First-principles data

* MgPtCu4 (F-43m): HSE12 average DOS within approximately ±0.4 eV of the Fermi level 0.247 states/eV per atom
* HfZr2Se2Te4 (P1), As on the Te site (AsTe) (site 1 of 4), 1 in 16: rVV10 average DOS within approximately ±0.4 eV of the Fermi level 0.240 states/eV per atom
* TaTi3C4 (Cmmm), neutral vacancy on the C sublattice (VC) (next to 1 Ta and 5 Ti), 48-atom cell: DFT-r2SCAN average DOS within approximately ±0.4 eV of the Fermi level 0.224 states/eV per atom
* La2Y4Sn3O2 (I4/mmm), neutral Y-on-Sn antisite (8-fold site), 33-atom cell: DFT-HSE06 (remark: doubtful: the average over energy may be far from the value at the Fermi level itself, and can even change the other way) average DOS within approximately ±0.4 eV of the Fermi level 0.651 states/eV per atom
* YNiGe (Pnma), neutral B interstitial (B_i), 24-atom cell: DFT-PBEsol average DOS within approximately ±0.4 eV of the Fermi level 0.510 states/eV per atom
* Y3Ag2Al (P4/mmm): r²SCAN-L average DOS within approximately ±0.4 eV of the Fermi level 0.719 states/eV per atom
* Cu3Au-type Pt3Sn, Sb on the Sn site (SbSn), 1 in 8: DFT-r2SCAN average DOS within approximately ±0.4 eV of the Fermi level 0.313 states/eV per atom
* HfZrTiIn (Pmmm): DFT-r2SCAN average DOS within approximately ±0.4 eV of the Fermi level 1.004 states/eV per atom, energy of mixing ΔE_mix (reference states: HfTi2In and HfZr2In, both in space group P4/mmm) 10.69 meV/atom
* TiRu2RhAl2 (P4mm): DFT-r2SCAN average DOS within approximately ±0.4 eV of the Fermi level 0.364 states/eV per atom
* TiV5W6 (Immm): DFT-HSE06 average DOS within approximately ±0.4 eV of the Fermi level 0.803 states/eV per atom
* Sr2Cu4GeP3 (P-4m2), neutral vacancy on the P sublattice (VP) (5-fold site), 40-atom cell: HSEsol average DOS within approximately ±0.4 eV of the Fermi level 0.206 states/eV per atom
* Zr4SiC2 (P21/m), neutral Zr vacancy (4-fold site), 28-atom cell: r²SCAN+D3(BJ)-ATM average DOS within approximately ±0.4 eV of the Fermi level 0.492 states/eV per atom
* alpha-niobium subcarbide (Pnma), Sc on the Nb site (ScNb) (site 2 of 2), 1 in 16: r²SCAN+SOC average DOS within approximately ±0.4 eV of the Fermi level 0.499 states/eV per atom
* Ti3Ir2NiInAl2 (Amm2), neutral Al vacancy, 27-atom cell: HISS average DOS within approximately ±0.4 eV of the Fermi level 0.287 states/eV per atom
* Pd2In3 (P-3m1): MN15-L average DOS within approximately ±0.4 eV of the Fermi level 0.286 states/eV per atom
* NbIr (P4/mmm), Zr substituting for Ir, 1 in 16: DFT (LDA) average DOS within approximately ±0.4 eV of the Fermi level 0.744 states/eV per atom
* Sr2Ag3ZnAl4 (P-4m2), Pb substituting for Al (site 1 of 3), 25% Pb: optB88-vdW average DOS within approximately ±0.4 eV of the Fermi level 0.479 states/eV per atom
* δ′-niobium mononitride (P63/mmc), Pb on the Nb site (PbNb), 1 in 18: rev-vdW-DF2 average DOS within approximately ±0.4 eV of the Fermi level 0.260 states/eV per atom
* Pd4Ag3Cu (C2/m), Au on the Ag site (AuAg) (next to 4 Ag and 8 Pd), 1 in 12: r²SCAN+SOC average DOS within approximately ±0.4 eV of the Fermi level 0.529 states/eV per atom
* tetragonal Heusler FeRh2Sn, neutral Fe antisite on the Sn site (FeSn), 32-atom cell: MS-B86bl average DOS within approximately ±0.4 eV of the Fermi level 0.533 states/eV per atom, degree of spin polarisation around EF -40.67 %, M_tot per cell 36.44 μB, largest atomic spin magnetic moment 3.334 μB
* Ti4MoAl3 (Cm), Si on the Al site (SiAl) (next to 4 Al, 2 Mo and 6 Ti), 1 in 15: OFR2 average DOS within approximately ±0.4 eV of the Fermi level 0.821 states/eV per atom
* Pt9AuCu2 (P4/mmm), Zn on the Au site (ZnAu), 1 in 4: r²SCAN+SOC average DOS within approximately ±0.4 eV of the Fermi level 0.835 states/eV per atom
* MgLa3Al2 (P-3m1): optB88-vdW average DOS within approximately ±0.4 eV of the Fermi level 0.801 states/eV per atom
* damiaoite (PtIn2), Au on the In site (AuIn), 1 in 16: vdW-DF-cx average DOS within approximately ±0.4 eV of the Fermi level 0.394 states/eV per atom
* Cu11Ga3 (Pm), neutral vacancy on the Cu sublattice (VCu) (site 3 of 6), 28-atom cell: DFT-HSE06 average DOS within approximately ±0.4 eV of the Fermi level 0.245 states/eV per atom
* ZrWCoSi2 (I-4m2): DFT-HSE06 average DOS within approximately ±0.4 eV of the Fermi level 0.359 states/eV per atom, degree of spin polarisation around EF 1.23 %, largest atomic spin magnetic moment 1.957 μB
* Mg2B (P-3m1), C substituting for B, 1 in 18: DFT-HSE06 average DOS within approximately ±0.4 eV of the Fermi level 0.254 states/eV per atom
* ZrNiCuAl (P-3m1): AM05 average DOS within approximately ±0.4 eV of the Fermi level 0.539 states/eV per atom
* Y3Zn2Ga (P-3m1): DFT-PBEsol average DOS within approximately ±0.4 eV of the Fermi level 0.789 states/eV per atom
* TiCuGeSi (P4/nmm), neutral Cu antisite on the Si site (CuSi), 32-atom cell: EV93 average DOS within approximately ±0.4 eV of the Fermi level 0.480 states/eV per atom
* V2Se3 (Cm), Mn substituting for V (site 2 of 3), 1 in 12: DFT-PBEsol (remark: doubtful: the moment doesn't fit the electron count, so bands are partly filled on this k-mesh) average DOS within approximately ±0.4 eV of the Fermi level 0.675 states/eV per atom, degree of spin polarisation around EF 14.97 %, M_tot per cell 9.085 μB, largest atomic spin magnetic moment 3.884 μB
* MgIn2Ga2 (P4/mbm), Hg substituting for In, 1 in 12: TM average DOS within approximately ±0.4 eV of the Fermi level 0.447 states/eV per atom